First-principles data

decomposition of Ni(CH₂CHCH₂)₂* to Ni(CH₂CHCH₂)* + CH₂CHCH₂* on I-covered Ni/Si-terminated NiSi(111) at 5.2 I/nm², surface cell area 1.16 nm² by r2SCAN+rVV10//rev-vdW-DF2 (remark: the same calculation in rev-vdW-DF2 missed its lab check on clean surfaces' barriers; the layer rearranges into a higher form than its reference, and a lower one may exist; the saddle has no imaginary mode on a rigid slab; the surface itself rearranges) -> Ea from the adsorbed reactant 0.27 eV
CHCHCH(ads) → C₂H₂(ads) + CH(ads) on mixed-terminated (Co/Si) CoSi₂(110) by optB88-vdW//rev-vdW-DF2 (remark: the same calculation in rev-vdW-DF2 missed its lab check; the barrier may be too low, as DFT didn't follow the whole path; a much lower path may exist) -> Ea from the adsorbed reactant 2.20 eV
the reaction MoO2(acac)2* → MoO2(acac)* + acac* on Mo(110) precovered with 1.7 acac per nm², 1.75 nm² cell, acac: acetylacetonate by r2SCAN+rVV10//rev-vdW-DF2 (remark: the same calculation in rev-vdW-DF2 missed its lab check on clean surfaces' barriers; the layer rearranges into a higher form than its reference, and a lower one may exist; the search may have missed a lower arrangement of the layer) -> Ea from the adsorbed reactant 1.26 eV, apparent activation energy relative to the gas-phase reactant -4.91 eV, ETS(covered) − ETS(clean), both relative to the gas phase 1.66 eV
the reaction Al(C2H5)Cl2* → Al(C2H5)Cl* + Cl* on Al/Cu-terminated θ-CuAl2(101) by optB88-vdW//rev-vdW-DF2 (remark: the same calculation in rev-vdW-DF2 missed its lab check; the top lies below the separated reactants or products) -> Ea from the adsorbed reactant 0.05 eV, apparent activation energy relative to the gas-phase reactant -1.49 eV